Simulation summary

interstitial H in amorphous In-Ga-Zn oxide (In:Ga:Zn = 1:3:2), 168-atom sample no. 1 / r²SCAN + transition-state theory (remark: a learned potential made the glass; not checked against measurements) / DH/DD at 100 °C 1.9 / DH/DD at 200 °C 1.7 / DH/DD at 300 °C 1.5 / DH/DD at 400 °C 1.5
interstitial H in a-InGaZnO4 at a reduced density of 4.75 g/cm³, 168-atom cell, configuration 5 / r²SCAN + transition-state theory (remark: a learned potential made the glass; not checked against measurements) / DH/DD at 100 °C 1.8 / DH/DD at 200 °C 1.7 / DH/DD at 300 °C 1.6 / DH/DD at 400 °C 1.6
a-In-Ga-Zn-O (In:Ga:Zn = 3:1:2) containing an H_i defect, 168-atom cell, configuration 3 / r²SCAN + transition-state theory (remark: a learned potential made the glass; not checked against measurements) / DH/DD at 100 °C 3.6 / DH/DD at 200 °C 2.7 / DH/DD at 300 °C 2.3 / DH/DD at 400 °C 2.0
amorphous indium zinc oxide (In:Zn = 1:1 in atomic ratio) with interstitial hydrogen, 162-atom cell, configuration 1 / r²SCAN + transition-state theory (remark: a learned potential made the glass; not checked against measurements) / DH/DD at 100 °C 1.7 / DH/DD at 200 °C 1.6 / DH/DD at 300 °C 1.6 / DH/DD at 400 °C 1.5
a-In-Ga-Zn-O (In:Ga:Zn = 3:1:1) containing an H_i defect, 168-atom cell, configuration 1 / r²SCAN + transition-state theory (remark: a learned potential made the glass; not checked against measurements) / DH/DD at 100 °C 2.0 / DH/DD at 200 °C 1.9 / DH/DD at 300 °C 1.7 / DH/DD at 400 °C 1.6
amorphous indium gallium oxide (In:Ga = 1:2 in atomic ratio) with interstitial hydrogen, 180-atom cell, configuration 5 / r²SCAN + transition-state theory (remark: a learned potential made the glass; not checked against measurements) / DH/DD at 100 °C 2.4 / DH/DD at 200 °C 2.1 / DH/DD at 300 °C 1.9 / DH/DD at 400 °C 1.8